Computed values

At the HSE06+D3 level, MgGeP2 (I-42d) shows a calculated band-gap energy of 2.00 eV. Measurements on MgGeP2 (sphalerite, F-43m) find a band gap of 2.0 eV.

According to r2SCAN+U, Sr6Mn2Fe2O13 (Cmmm) has a calculated band-gap energy of 0.84 eV.

According to hybrid DFT (HSE06), monoclinic Ag2CdSiTeSe3 (Cm) has a calculated band-gap energy of 1.21 eV.

At the DFT (r2SCAN) level, monoclinic Al2Te3 (Cc) shows a calculated band-gap energy of 1.79 eV. Experimentally, Al2Te3 (phase not stated) has a band gap of 2.5 eV.

According to DFT-PBEsol, orthorhombic Ta2BC (Cmcm) has a calculated band-gap energy of 0.00 eV.

At the r2SCAN+rVV10 level, tetragonal Na4In3GaGe4Se16 (P-4) shows a calculated band-gap energy of 2.29 eV.

According to hybrid DFT (HSE06), trigonal SrMg5N4 (P-3m1) has a calculated band-gap energy of 2.77 eV.

According to DFT (r2SCAN), SrRuO3 (C2221) has a calculated band-gap energy of 0.00 eV. Experimentally, SrRuO3 (phase not stated) has a band gap of 0 eV (metallic, no gap).

At the hybrid DFT (HSE06) level, trigonal Al7Si4As7 (P3m1) shows a calculated band-gap energy of 1.17 eV.

At the DFT (r2SCAN) level, Ga5Al(BO3)6 (P-3) shows a calculated band-gap energy of 5.18 eV.

At the hybrid DFT (HSE06) level, tetragonal MgCdZnF6 (P42nm) shows a calculated band-gap energy of 6.32 eV.

At the r2SCAN+U+rVV10 level, monoclinic Co2TaSbO6 (P21) shows a calculated band-gap energy of 2.40 eV.

At the DFT (r2SCAN) level, monoclinic VP2O7 (C2/c) shows a calculated band-gap energy of 2.06 eV.

At the hybrid DFT (HSE06) level, orthorhombic K2Hf2SnO7 (Pnma) shows a calculated band-gap energy of 4.82 eV.

At the hybrid DFT (HSE06) level, LiMoIn26P26 (R3m) shows a calculated band-gap energy of 0.58 eV.

According to hybrid DFT (HSE06), In2SbP (I-42d) has a calculated band-gap energy of 0.76 eV.